DFT results

Calculations on PuIrIn5 [P4/mmm] with r2SCAN yield a DOS at the Fermi level (SOC included) of 0.69 per eV per atom.
Calculations on Ba2Au5Ga4 [Fmmm] with r2SCAN yield a DOS at the Fermi level (SOC included) of 0.43 per eV per atom.
Calculations on Cr2FeIr3 [Cmmm] with r2SCAN yield a DOS at the Fermi level (SOC included) of 0.65 per eV per atom and a cohesive energy including spin-orbit coupling of 5.38 eV atom⁻¹.
Calculations on La2Mn3IrSi4 [P-4m2] with r2SCAN yield a DOS at the Fermi level (SOC included) of 0.40 per eV per atom and a cohesive energy including spin-orbit coupling of 4.99 eV atom⁻¹.
With r2SCAN+rVV10, we obtain for Na3SnAs3 [Cm] a DOS at the Fermi level (SOC included) of 0.06 per eV per atom.
With r2SCAN, we obtain for MgRuIrO6 [P-31c] a DOS at the Fermi level (SOC included) of 0.39 per eV per atom and a cohesive energy including spin-orbit coupling of 4.84 eV atom⁻¹.
With r2SCAN, we obtain for Ba3PtAu [C2/m] a DOS at the Fermi level (SOC included) of 0.62 per eV per atom.
With r2SCAN, we obtain for NdPt2Si2 [P4/nmm] a DOS at the Fermi level (SOC included) of 0.46 per eV per atom.
Calculations on CrNiRhIr [Pmm2] with r2SCAN yield a DOS at the Fermi level (SOC included) of 0.96 per eV per atom and a cohesive energy including spin-orbit coupling of 5.01 eV atom⁻¹.
Calculations on CaPd4Sn2 [I4/mcm] with r2SCAN yield a DOS at the Fermi level (SOC included) of 0.36 per eV per atom.
With r2SCAN, we obtain for Ba2In3Sn2 [C2/m] a DOS at the Fermi level (SOC included) of 0.35 per eV per atom.
With r2SCAN+rVV10, we obtain for CaYIn2Te4 [P2/m] a DOS at the Fermi level (SOC included) of 0.45 per eV per atom.
With r2SCAN, we obtain for Pd4CuAu4 [I4/mmm] a DOS at the Fermi level (SOC included) of 0.52 per eV per atom.
With r2SCAN+U, we obtain for Ni2InSnO6 [R3] a DOS at the Fermi level (SOC included) of 0.20 per eV per atom.
With r2SCAN, we obtain for Ba3Mg2Ag2Au4 [P-3m1] a DOS at the Fermi level (SOC included) of 0.33 per eV per atom.
Calculations on LaAgPb [P6_3mc] with r2SCAN yield a DOS at the Fermi level (SOC included) of 0.10 per eV per atom.
With r2SCAN, we obtain for YScPt2Ga2 [P-3m1] a DOS at the Fermi level (SOC included) of 0.44 per eV per atom.
Calculations on CaPdNpSe3 [P2_1/m] with r2SCAN yield a DOS at the Fermi level (SOC included) of 0.50 per eV per atom.
Calculations on ZrMn6Ga2Sn4 [P6/mmm] with r2SCAN yield a DOS at the Fermi level (SOC included) of 0.56 per eV per atom.
Calculations on VCr2Pt8 [Immm] with r2SCAN yield a DOS at the Fermi level (SOC included) of 0.61 per eV per atom and a cohesive energy including spin-orbit coupling of 5.12 eV atom⁻¹.
With r2SCAN, we obtain for La2Rh3IrP4 [P-4m2] a DOS at the Fermi level (SOC included) of 0.48 per eV per atom and a cohesive energy including spin-orbit coupling of 5.54 eV atom⁻¹.
With r2SCAN, we obtain for La2Ag3AuZn4 [P-4m2] a DOS at the Fermi level (SOC included) of 0.76 per eV per atom.
With r2SCAN, we obtain for MgIr2 [C2/m] a DOS at the Fermi level (SOC included) of 0.84 per eV per atom and a cohesive energy including spin-orbit coupling of 5.07 eV atom⁻¹.
With r2SCAN, we obtain for TaRuPdPt [Pmmm] a DOS at the Fermi level (SOC included) of 0.68 per eV per atom.